First-principles data

Sr3Bi2Se6 [R-3m], -1.5% uniaxial strain along [1-100] by MACE-MPA-0+D3(BJ) (machine-learned potential) => softest optical mode frequency at q = 0 (negative if unstable) 26.53 cm⁻¹
Zr2PdAs3 [P-4m2] by DFT (PBEsol) => softest optical mode frequency at q = 0 (negative if unstable) 64.65 cm⁻¹
BaPtZn [P63/mmc], -1% uniaxial strain along [11-20] by DFT (PBEsol) => softest optical mode frequency at q = 0 (negative if unstable) 48.39 cm⁻¹
tetragonal sodium magnesium tin selenide (Na<sub>2</sub>MgSnSe<sub>4</sub>) [I-4, tetragonal], pressure: 1.5 GPa by DFT (PBEsol) => softest optical mode frequency at q = 0 (negative if unstable) 51.17 cm⁻¹, average ε<sub>∞</sub> 5.665, n<sub>avg</sub> (long-wavelength limit, mean over directions) 2.380, birefringence (n<sub>e</sub> − n<sub>o</sub>) -0.048
cubic caesium tantalate by r2SCAN+D3(BJ)-ATM (remark: doubtful) => softest optical mode frequency at q = 0 (negative if unstable) -267.9 cm⁻¹
monoclinic BaThRbCsS<sub>4</sub> [P2/m, monoclinic], in the CsRbThPbS<sub>4</sub> lattice by r2SCAN meta-GGA => softest optical mode frequency at q = 0 (negative if unstable) 47.70 cm⁻¹
monoclinic rubidium lead cadmium selenide (Rb<sub>2</sub>PbCd<sub>2</sub>Se<sub>4</sub>) [C2/m, monoclinic], +3% axial strain along [010] at fixed cross-section by r2SCAN meta-GGA => softest optical mode frequency at q = 0 (negative if unstable) 21.76 cm⁻¹, average ε<sub>∞</sub> 5.592, n<sub>avg</sub> (long-wavelength limit, mean over directions) 2.365
tetragonal yttrium tantalum arsenide (YTaAs) [I4/mmm, tetragonal] by HSE06 hybrid DFT => softest optical mode frequency at q = 0 (negative if unstable) 121.2 cm⁻¹
tetragonal intermetallic ScNb<sub>2</sub>Mn<sub>3</sub> [P4/mmm, tetragonal], pressure: 2 GPa by r2SCAN meta-GGA (remark: doubtful: the run may have ended in a false, metastable or unconverged electronic or spin state) => softest optical mode frequency at q = 0 (negative if unstable) 96.66 cm⁻¹
tetragonal InCuZnMgS<sub>4</sub> [I-4, tetragonal], strained +2.25% in shear between [001] and [110] by DFT (PBEsol) => softest optical mode frequency at q = 0 (negative if unstable) 82.94 cm⁻¹
CsRb3TeHI [Imm2], +3% shear strain between [100] and [010] by DFT (PBEsol) => softest optical mode frequency at q = 0 (negative if unstable) 28.27 cm⁻¹, average ε<sub>∞</sub> 3.574, n<sub>avg</sub> (long-wavelength limit, mean over directions) 1.890
hexagonal intermetallic SrRhZn [P-6m2, hexagonal] by vdW-DF => softest optical mode frequency at q = 0 (negative if unstable) 101.0 cm⁻¹
monoclinic gold indium telluride (AuInTe<sub>4</sub>) [C2/m, monoclinic], (001)-plane biaxial strain: -1.5% by PET-OMat-S (machine-learned potential) => softest optical mode frequency at q = 0 (negative if unstable) 35.10 cm⁻¹
Zn4HgTe5 [R3m] by MACE-MPA-0 (machine-learned potential) => softest optical mode frequency at q = 0 (negative if unstable) 22.83 cm⁻¹
MgGeP2 [I-42d], -1% biaxial strain in the (100) plane by r2SCAN meta-GGA => softest optical mode frequency at q = 0 (negative if unstable) 113.0 cm⁻¹
Pb4ZnS5 [I4] by MACE-MPA-0 (machine-learned potential) => softest optical mode frequency at q = 0 (negative if unstable) -66.60 cm⁻¹